DFT results

ωB97X-D3(BJ) predicts that gaseous N2F2⁻ (doublet, in loosely held pieces, anion of: difluorodiazene) has a smallest N–F separation of 2.161 angstrom and a nitrogen–nitrogen distance of 1.105 angstrom.